Computed values

TlPdF₃ in Pm-3m, neutral thallium vacancy defect, 40-atom cell, from the pure elements by WC (remark: doubtful: it includes the strain energy of another functional's geometry) -> formation energy 1.9 eV
Pd₄Cu₃In₂ in C2/m, neutral antisite copper on the indium sublattice, 36-atom cell, from the pure elements by HSE06 (remark: doubtful: it includes the strain energy of another functional's geometry) -> formation energy 1.3 eV
La2Rh4InSn3 in P-4m2, neutral In-on-Sn antisite (5-fold site), 30-atom cell, from the pure elements by HSE06 (remark: doubtful: it includes the strain energy of another functional's geometry) -> formation energy 0.6 eV
ordered Mg₁.₅Zn₀.₅SnO₃ in Pm, neutral tin vacancy defect (site 1 of 2), 24-atom cell, from the pure elements by r2SCAN+D3(BJ) -> formation energy 1.7 eV
Al₃P₂As in P-4m2, neutral aluminum vacancy defect (site 4 of 4), 48-atom cell, from the pure elements by LDA (remark: doubtful: it includes the strain energy of another functional's geometry) -> formation energy 4.1 eV
Mg₃Ru in I4/mmm, neutral antisite ruthenium on the magnesium sublattice (site 2 of 3), 32-atom cell, Ru-rich by r2SCAN+SOC (remark: doubtful: it includes the strain energy of another functional's geometry) -> formation energy 1.0 eV
In2Ga3Al2Sb7 in Imm2, neutral In-on-Al antisite (site 2 of 2), 28-atom cell, from the pure elements by MACE-MPA-0+D3(BJ) (machine-learned potential) -> formation energy 0.1 eV
ordered In₀.₂₅Al₀.₇₅P₀.₅As₀.₅ in P3m1, neutral antisite aluminum on the indium sublattice, 72-atom cell, from the pure elements by MACE-MPA-0 (machine-learned potential) -> formation energy -0.8 eV
Mg₂Pt₆B in P4/mmm, neutral argon at an interstitial site, 36-atom cell, from the pure elements by PBEsol -> formation energy 6.2 eV
Y6Sb5Se in C2/m, neutral Y vacancy (site 2 of 2), 36-atom cell, from the pure elements by PET-OMAD-S (machine-learned potential) -> formation energy 3.4 eV
TlCuF₃ in I4/mcm, neutral fluorine vacancy defect (2-fold site), 30-atom cell, from the pure elements by r2SCAN+SOC (remark: doubtful: it includes the strain energy of another functional's geometry) -> formation energy 3.1 eV
GeSi₂ in P2/m, neutral germanium vacancy defect (site 1 of 2), 48-atom cell, Ge-rich by r2SCAN -> formation energy 3.8 eV